First-principles data

PET-MAD-S 1.6 (machine-learned potential) gives Mg4ZnS5 [R-3m] an elastic constant C44 of 45.36 GPa, a Poisson's ratio (Hill average) of 0.257, a longitudinal speed of sound in a polycrystal of 6.942 km/s, a transverse speed of sound in a polycrystal of 3.968 km/s and an elastic Debye temperature of 506.7 K.
MACE-MPA-0 (machine-learned potential) gives Hf<sub>3</sub>W<sub>2</sub>C<sub>2</sub>N<sub>3</sub> [R3m, rhombohedral] an elastic constant C44 of 121.7 GPa, a Poisson's ratio (Hill average) of 0.299, a longitudinal speed of sound in a polycrystal of 5.603 km/s, a transverse speed of sound in a polycrystal of 3.000 km/s and an elastic Debye temperature of 444.5 K.
EAM (force field) predicts that Fe<sub>4</sub>Pd<sub>4</sub>Co<sub>5</sub> [I4/m, tetragonal] has an elastic constant C44 of 84.38 GPa, a Poisson's ratio (Hill average) of 0.374, a longitudinal speed of sound in a polycrystal of 4.879 km/s, a transverse speed of sound in a polycrystal of 2.185 km/s and an elastic Debye temperature of 315.6 K.
PET-OMat-S (machine-learned potential) gives Ba2PbTe3 [P-3m1] an elastic constant C44 of 25.99 GPa, a Poisson's ratio (Hill average) of 0.266, a longitudinal speed of sound in a polycrystal of 3.051 km/s, a transverse speed of sound in a polycrystal of 1.722 km/s and an elastic Debye temperature of 164.8 K.
MACE-MPA-0 (machine-learned potential) gives HfMn<sub>3</sub>Zn<sub>8</sub> [P3m1, trigonal] an elastic constant C44 of 38.15 GPa, a Poisson's ratio (Hill average) of 0.272, a longitudinal speed of sound in a polycrystal of 4.226 km/s, a transverse speed of sound in a polycrystal of 2.367 km/s and an elastic Debye temperature of 319.2 K.
PET-OMat-S (machine-learned potential) predicts that Fe<sub>3</sub>CoPdIr [P3m1, trigonal] has an elastic constant C44 of 40.86 GPa, a Poisson's ratio (Hill average) of 0.405, a longitudinal speed of sound in a polycrystal of 4.373 km/s, a transverse speed of sound in a polycrystal of 1.744 km/s and an elastic Debye temperature of 249.8 K.
PET-OMat-S (machine-learned potential) predicts that Ge<sub>6</sub>SSe<sub>4</sub>Te [P3m1, trigonal] has an elastic constant C44 of 26.13 GPa, a Poisson's ratio (Hill average) of 0.258, a longitudinal speed of sound in a polycrystal of 3.373 km/s, a transverse speed of sound in a polycrystal of 1.925 km/s and an elastic Debye temperature of 220.2 K.
PET-OMat-S (machine-learned potential) gives WAlGe [I4mm, tetragonal] an elastic constant C44 of 143.8 GPa and a Poisson's ratio (Hill average) of 0.285.
PET-MAD-S 1.6 (machine-learned potential) predicts that Zn<sub>4</sub>SSe<sub>2</sub>Te [I-42m, tetragonal] has an elastic constant C44 of 39.71 GPa, a Poisson's ratio (Hill average) of 0.288, a longitudinal speed of sound in a polycrystal of 4.352 km/s, a transverse speed of sound in a polycrystal of 2.374 km/s and an elastic Debye temperature of 276.3 K.
SevenNet-l3i5 (machine-learned potential) predicts that TiV<sub>5</sub>Cr<sub>2</sub> [I4/mmm, tetragonal] has an elastic constant C44 of 32.05 GPa, a Poisson's ratio (Hill average) of 0.407, a longitudinal speed of sound in a polycrystal of 6.199 km/s, a transverse speed of sound in a polycrystal of 2.460 km/s and an elastic Debye temperature of 350.6 K.
SevenNet-l3i5 (machine-learned potential) gives CaNi<sub>3</sub>Si<sub>2</sub> [P6/mmm, hexagonal] an elastic constant C44 of 78.35 GPa, a Poisson's ratio (Hill average) of 0.278, a longitudinal speed of sound in a polycrystal of 6.335 km/s, a transverse speed of sound in a polycrystal of 3.515 km/s and an elastic Debye temperature of 483.2 K.
PET-OMat-S (machine-learned potential) predicts that Ti<sub>2</sub>FeNi<sub>9</sub> [P4/mmm, tetragonal] has an elastic constant C44 of 125.3 GPa, a Poisson's ratio (Hill average) of 0.288, a longitudinal speed of sound in a polycrystal of 6.175 km/s, a transverse speed of sound in a polycrystal of 3.371 km/s and an elastic Debye temperature of 496.3 K.
DFT (r2SCAN) predicts that MnFeHfSi<sub>2</sub> [I-4m2, tetragonal] (remark: doubtful) has an elastic constant C44 of 100.8 GPa, an orbital moment of the most magnetic element of 0.023 μB, a Poisson's ratio (Hill average) of 0.283, a longitudinal speed of sound in a polycrystal of 5.569 km/s, a transverse speed of sound in a polycrystal of 3.065 km/s and an elastic Debye temperature of 420.7 K.
PET-OMat-S (machine-learned potential) gives CdSnTe2 [P4/mmm] an elastic constant C44 of 15.04 GPa, a Poisson's ratio (Hill average) of 0.285, a longitudinal speed of sound in a polycrystal of 3.254 km/s, a transverse speed of sound in a polycrystal of 1.784 km/s and an elastic Debye temperature of 189.0 K.
PET-MAD-S 1.6+D3(BJ) (machine-learned potential) gives Fr2KI3 [P-3m1] (P3m1 order with 33% unlike pairs) an elastic constant C44 of 10.04 GPa, a highest zone-centre vibration of the computed cell of 116.3 cm⁻¹, an energy relative to the P-3m1 order with 33% unlike pairs of 0.706 meV/atom, a Poisson's ratio (Hill average) of 0.270, a longitudinal speed of sound in a polycrystal of 1.993 km/s and a transverse speed of sound in a polycrystal of 1.119 km/s.
PET-OMat-S (machine-learned potential) predicts that HgMg<sub>3</sub>S<sub>3</sub>Te [R3m, rhombohedral] has an elastic constant C44 of 12.90 GPa, a Poisson's ratio (Hill average) of 0.358, a longitudinal speed of sound in a polycrystal of 4.079 km/s, a transverse speed of sound in a polycrystal of 1.916 km/s and an elastic Debye temperature of 216.1 K.
MACE-MPA-0 (machine-learned potential) gives DySH [P-6m2, hexagonal] an elastic constant C44 of 61.82 GPa, a Poisson's ratio (Hill average) of 0.222, a longitudinal speed of sound in a polycrystal of 5.308 km/s, a transverse speed of sound in a polycrystal of 3.172 km/s and an elastic Debye temperature of 421.8 K.
DFT (r2SCAN) gives UGe<sub>3</sub> [Pm-3m, cubic] an elastic constant C44 of 73.22 GPa, a Poisson's ratio (Hill average) of 0.285, a longitudinal speed of sound in a polycrystal of 4.340 km/s, a transverse speed of sound in a polycrystal of 2.379 km/s and an elastic Debye temperature of 300.1 K.
SevenNet-0 (machine-learned potential) gives CsPO<sub>2</sub> [P3<sub>1</sub>21, trigonal] an elastic constant C44 of 1.77 GPa, a Poisson's ratio (Hill average) of 0.373, a longitudinal speed of sound in a polycrystal of 1.968 km/s, a transverse speed of sound in a polycrystal of 0.884 km/s and an elastic Debye temperature of 96.67 K.
MACE-MPA-0 (machine-learned potential) predicts that Nb<sub>5</sub>Fe<sub>4</sub>Au [P4/mmm, tetragonal] has an elastic constant C44 of 29.09 GPa, a Poisson's ratio (Hill average) of 0.408, a longitudinal speed of sound in a polycrystal of 4.780 km/s, a transverse speed of sound in a polycrystal of 1.882 km/s and an elastic Debye temperature of 256.4 K.
DFT (PBEsol) gives Lu<sub>2</sub>Ni<sub>2</sub>O<sub>7</sub> [Fd-3m, cubic] an elastic constant C44 of 121.3 GPa, a transverse speed of sound in a polycrystal of 3.661 km/s and an elastic Debye temperature of 558.3 K.
PET-MAD-S 1.6 (machine-learned potential) predicts that CaPdAlGe [R3m, rhombohedral] has an elastic constant C44 of 28.41 GPa, a Poisson's ratio (Hill average) of 0.293, a longitudinal speed of sound in a polycrystal of 4.822 km/s, a transverse speed of sound in a polycrystal of 2.610 km/s and an elastic Debye temperature of 315.5 K.
DFT (PBEsol) predicts that Yb<sub>2</sub>NiPdSb<sub>2</sub> [P-4m2, tetragonal] (at the lattice parameters of Yb<sub>2</sub>PdPtSb<sub>2</sub>) (remark: doubtful: the cells may be in different spin or electronic states, so their differences needn't come from the stated change) has an elastic constant C44 of 29.02 GPa.
PET-OMat-S (machine-learned potential) predicts that Nb<sub>5</sub>Mn<sub>4</sub>Co [P4/mmm, tetragonal] has an elastic constant C44 of 60.97 GPa, a Poisson's ratio (Hill average) of 0.333, a longitudinal speed of sound in a polycrystal of 5.889 km/s, a transverse speed of sound in a polycrystal of 2.946 km/s and an elastic Debye temperature of 403.3 K.
MACE-MPA-0 (machine-learned potential) predicts that Ir<sub>2</sub>RhCo<sub>4</sub>Ni [P4/mmm, tetragonal] has an elastic constant C44 of 165.1 GPa, a Poisson's ratio (Hill average) of 0.264, a longitudinal speed of sound in a polycrystal of 5.692 km/s, a transverse speed of sound in a polycrystal of 3.224 km/s and an elastic Debye temperature of 460.5 K.
DFT (PBEsol) predicts that ZrOs<sub>2</sub>Sn [Fm-3m, cubic] has an elastic constant C44 of 123.6 GPa, a Poisson's ratio (Hill average) of 0.288, a longitudinal speed of sound in a polycrystal of 5.156 km/s, a transverse speed of sound in a polycrystal of 2.811 km/s and an elastic Debye temperature of 365.8 K.
MACE-MPA-0 (machine-learned potential) predicts that W<sub>3</sub>CrMn<sub>8</sub> [P3m1, trigonal] has an elastic constant C44 of 88.44 GPa, a Poisson's ratio (Hill average) of 0.313, a longitudinal speed of sound in a polycrystal of 5.360 km/s, a transverse speed of sound in a polycrystal of 2.795 km/s and an elastic Debye temperature of 402.6 K.
PET-OMat-S (machine-learned potential) predicts that MoReGaC [P-3m1] has an elastic constant C44 of 91.36 GPa, a Poisson's ratio (Hill average) of 0.343, a longitudinal speed of sound in a polycrystal of 4.853 km/s, a transverse speed of sound in a polycrystal of 2.370 km/s and an elastic Debye temperature of 335.7 K.
SevenNet-l3i5 (machine-learned potential) gives MgLuNi2P2 [P-3m1] (on the lattice of MgLaNi2P2) an elastic constant C44 of 37.50 GPa, a Poisson's ratio (Hill average) of 0.285, a longitudinal speed of sound in a polycrystal of 4.297 km/s, a transverse speed of sound in a polycrystal of 2.355 km/s and an elastic Debye temperature of 309.8 K.
PET-OMat-S (machine-learned potential) predicts that VRu4Ge3 [I4/mmm] has an elastic constant C44 of 59.39 GPa, a Poisson's ratio (Hill average) of 0.346, a longitudinal speed of sound in a polycrystal of 5.547 km/s, a transverse speed of sound in a polycrystal of 2.692 km/s and an elastic Debye temperature of 374.8 K.
PET-OMAD-S (machine-learned potential) predicts that MgCd<sub>2</sub>Hg<sub>2</sub>Se<sub>5</sub> [I-4m2, tetragonal] has an elastic constant C44 of 20.51 GPa, a Poisson's ratio (Hill average) of 0.374, a longitudinal speed of sound in a polycrystal of 3.288 km/s, a transverse speed of sound in a polycrystal of 1.473 km/s and an elastic Debye temperature of 162.9 K.
PET-OMat-S (machine-learned potential) predicts that FeMnPt<sub>4</sub>Ni<sub>4</sub> [P4mm, tetragonal] (remark: not the ground state) has an elastic constant C44 of 115.7 GPa, a Poisson's ratio (Hill average) of 0.325, a longitudinal speed of sound in a polycrystal of 4.976 km/s, a transverse speed of sound in a polycrystal of 2.533 km/s and an elastic Debye temperature of 360.4 K.